r2SCAN+SOC predicts that RhTeS2 in No. 12 has a formation enthalpy of -0.4 eV per atom. SevenNet-l3i5 (machine-learned potential) gives CuGaSe2 (CGSe) in No. 194 a formation enthalpy of -0.2 eV per atom. In experiments on CuGaSe2 (I-42d), the formation enthalpy is -316.6 kJ/mol. DFT-LDA predicts that ordered Mg0.4Cd0.2Zn0.4O in No. 119 has a formation enthalpy of -2.0 eV per atom. DFT (PBEsol) predicts that ordered Ta0.5Nb0.5C in No. 174 has a formation enthalpy of -0.1 eV per atom. rVV10 predicts that CaMgRb2I6 in Pm has a formation enthalpy of -1.7 eV per atom. r2SCAN+rVV10 predicts that Ti2NiSi2 in No. 127 has a formation enthalpy of -0.8 eV per atom. r2SCAN+rVV10 predicts that Sc2RhZn in No. 123 has a formation enthalpy of -0.7 eV per atom. r2SCAN meta-GGA gives KLi2Sb in No. 160 a formation enthalpy of -0.7 eV per atom. SCAN+rVV10 predicts that TiIr2Au in No. 123 has a formation enthalpy of -0.6 eV per atom. DFT-LDA gives Pd4Ag4AlGa in Cmmm (remark: doubtful: it includes the strain energy of another functional's geometry) a formation enthalpy of -0.4 eV per atom. r2SCAN+rVV10 gives LiPbIrH6 in No. 216 a formation enthalpy of -0.2 eV per atom. RPA@r2SCAN gives RbLi2BN2 in No. 139 a formation enthalpy of -0.8 eV per atom.